First-principles data

| crystal | space group | system | functional | remark | result |
|---|---|---|---|---|---|
| gaseous Si(NC4H8)⁻ | - | triplet, anion of: (pyrrolidino)silicon | r2SCAN-D4//ωB97X-D3(BJ) | the singlet is spin-contaminated, so the true gap may differ much; a ground state's spin is unsure | electronic energy of the singlet relative to the triplet 0.13 eV |
| gaseous Mo(O)HF2 | - | - | ωB97M-V//PBE0-D3(BJ) | - | ground-state spin multiplicity 2 |
| LuPt | Pnma | r2SCAN-optimized geometry with lattice parameters b < c < a | HSE06 + Boltzmann transport with a constant mean free path | not checked against measurements | transverse orbital magnetoresistance Δρ/ρ (averaged over three axes, with field times mean free path at 100 T nm) 1.9 %; transverse orbital magnetoresistance Δρ/ρ (averaged over three axes, with field times mean free path at 1000 T nm) 48 %; longitudinal orbital magnetoresistance Δρ/ρ (averaged over three axes, with field times mean free path at 100 T nm) 1.1 %; longitudinal orbital magnetoresistance Δρ/ρ (averaged over three axes, with field times mean free path at 1000 T nm) 24 % |
| the gas-phase reaction SiH2Cl2 → SiH2Cl + Cl | - | - | a collision-limit estimate on ωB97M-V//PBE0-D3(BJ) with Lindemann falloff | not checked against measurements | log10 of an upper bound on the rate constant in s⁻¹ (300 °C, in 100 Pa of N2) -27.2 |
| amorphous InGaZnO_x (In/Ga/Zn molar ratio 1/3/6) | - | O atom (bonded to 1 Ga and 3 Zn at 1.89 to 2.17 Å), melt-quench model no. 3, without defects | DFT (r2SCAN) | such values missed their lab check; a learned potential made the glass; the sign means little, as η is near 1 | quadrupole coupling C_Q of ¹⁷O -3.00 MHz; field-gradient asymmetry η 1 |
| OH-terminated wz-CoO(0001), 5.7 bridge-bonded OH per nm², a model for cobalt's native oxide | - | reaction MoO2Cl2 → MoO2Cl* + Cl*, lateral cell area 1.40 nm², under 10 Pa of gas | transition-state theory on r2SCAN+rVV10 | this method missed its lab check on sticking probabilities; other bonds change too | log10 of the reverse rate constant in s⁻¹ (250 °C) 6.4 |
| gas-phase dissociative ionization e⁻ + NHtBu → tBu + NH⁺ + 2 e⁻ | - | parent molecule: tert-butylaminyl radical | CCSD(T)//ωB97X-D3(BJ) | not checked against measurements; a ground state's spin is unsure; spin-contaminated | thermochemical threshold energy at 0 K 16.78 eV |
| BSG (Si₃₀B₈O₇₂, B:Si = 4:15) | - | one Ar atom, guest at the saddle point in one glass model's migration bottleneck, inside a ring with 8 Si and 8 O members, centred 2.04 Å from the nearest atom before gas insertion, tightest contact Ar to O 2.73 Å | r2SCAN+rVV10 | the glass is a bond-switching model | harmonic wavenumber of the guest with the glass held still (highest mode) 230 cm-1; harmonic wavenumber of the guest with the glass held still (2nd highest mode) 130 cm-1 |
| surface-fluorinated bixbyite In₂O₃(111) (F coverage: 3.4 atoms/nm²) | - | top In atom (originally bonded to 3 O and 3 F) carrying 1 HCOO (the surface has 1 F fewer), lateral cell area of 1.78 nm² | r2SCAN+rVV10 | a state may be metastable | Bader charge of the In atom 2.00 e; total Bader charge of the ligands -0.69 e; outward displacement of the In atom -0.04 Å; length of the In atom's shortest bond to the surface 2.09 Å; number of the In atom's remaining bonds to the surface 5 |
| surface reaction CHNH₂_ads → CHNH_ads + H_ads on CoSi₂(110), Co/Si termination | - | - | optB88-vdW//rev-vdW-DF2 | the same calculation in rev-vdW-DF2 missed its lab check | activation barrier from the adsorbed reactant 0.98 eV |
| amorphous InGaZnO_x (In/Ga/Zn molar ratio 3/1/2) | - | O atom (bonded to 1 In and 2 Zn at 1.92 to 2.12 Å), melt-quench model no. 3, without defects | DFT (r2SCAN) | such values missed their lab check; a learned potential made the glass | quadrupole coupling C_Q of ¹⁷O 2.61 MHz; field-gradient asymmetry η 0.46 |
| N vacancy near the interface of SiO₂ on Si₃N₄ | - | layer: amorphous SiO₂, distance from interface 1: 1.1 Å, bonded atoms: 3 Si, Fermi level: VBM of a-Si₃N₄, reference: N₂ molecules | hybrid DFT (HSE06) | one site in one model; probably a metastable form; not checked against measurements | formation energy (charge 0) 4.12 eV |